First-principles data

At the DFT (PBE) level, a (010) slab of BiVN<sub>2</sub>F<sub>2</sub> [Cmmm] (slab thickness = 15.1 Å) shows a magnetization M of 0.13 μB/atom.

At the DFT (PBE) level, a (110) slab of fct CoPt (slab thickness = 11.4 Å) shows a magnetization M of 1.17 μB/atom.

At the DFT-LDA level, a (110) slab of Fe<sub>2</sub>Ni [Cmme] (slab thickness = 3.5 Å) shows a magnetization M of 2.04 μB/atom.

According to DFT (r2SCAN), a sheet of H<sub>4</sub>MgMnO<sub>4</sub> (remark: not the ground state) has a magnetization M of 0.50 μB/atom.

According to rev-vdW-DF2, ordered FeSe<sub>0.5</sub>Te<sub>0.5</sub> [P4mm] has a magnetization M of 0.87 μB/atom.

According to RPBE, corundum V2O3 [R-3c] has a magnetization M of 0.45 μB/atom.

At the DFT (PBEsol) level, a (11-20) slab of CsNiCl<sub>3</sub> (cesium nickel chloride) [P6<sub>3</sub>/mmc] (slab thickness = 14.2 Å) shows a magnetization M of 0.40 μB/atom.

At the PBE+D3(BJ) level, a sheet of NdLaTe6 [Amm2] (1 layer) shows a magnetization M of 0.38 μB/atom.

According to DFT (PBEsol), a (010) slab of TiTaCoAl<sub>3</sub> [Amm2] (slab thickness = 7.5 Å) has a magnetization M of 0.00 μB/atom.

According to DFT-LDA, a (111) film of Co (cobalt) (≈10 Å thick, Co → Ru substitution at the outermost Co sites) has a magnetization M of 0.80 μB/atom.

According to DFT-LDA, MnNiP [Pnma] has a magnetization M of 0.76 μB/atom.

At the DFT (PBE) level, a (11-20) slab of alpha-sodium ferrite (slab thickness = 6.1 Å) (remark: not the ground state) shows a magnetization M of 0.75 μB/atom.

At the DFT (PBE) level, PbFCl-type PrOCl [P4/nmm] shows a magnetization M of 0.67 μB/atom.

At the hybrid DFT (HSE06) level, O1-cobalt dioxide shows a magnetization M of 0.33 μB/atom.

At the DFT (PBEsol) level, ScCrFeCoO<sub>6</sub> [R3] shows a magnetization M of 0.80 μB/atom.

At the DFT (PBE) level, MnSnGe [P4/nmm] (remark: not the ground state) shows a magnetization M of 0.92 μB/atom.